amorphous Ga49Zn29In22 oxide by DFT-r2SCAN (remark: a learned potential made the glass) => static dielectric constant 13.4
a-Ga0.5Hf0.31Al0.19O1.655 by DFT-r2SCAN (remark: a learned potential made the glass) => static dielectric constant 12.9
a-Hf0.43Si0.3Al0.27O1.865 by DFT-r2SCAN (remark: a learned potential made the glass) => static dielectric constant 9.84
a-Hf0.8Si0.11Al0.09O1.955 by DFT-r2SCAN (remark: a learned potential made the glass) => static dielectric constant 15.6
a-In0.73Sn0.14Ga0.13O1.57 by DFT-r2SCAN (remark: a learned potential made the glass) => static dielectric constant 15.3
a-Hf0.51Al0.29Zr0.2O1.855 by DFT-r2SCAN (remark: a learned potential made the glass) => static dielectric constant 17.2
a-Si0.39Sb0.1Te0.51 by DFT-r2SCAN (remark: a learned potential made the glass) => static dielectric constant 12.6
amorphous Hf86Zr14 oxynitride with 22% N by DFT-r2SCAN (remark: a learned potential made the glass) => static dielectric constant 23.0